First-principles data

DFT (r2SCAN) run on cubic double perovskite strontium aluminum niobate, Mo atom occupying an Al lattice site, 1 in 4 finished: cell spin magnetic moment = 3 μ_B